DFT results

Rb$_{2}$Se$_{5}$(001) surface [No. 19], top layer Se, then RbSe; r²SCAN+rVV10; γ$_{surf}$ 0.23 J m⁻²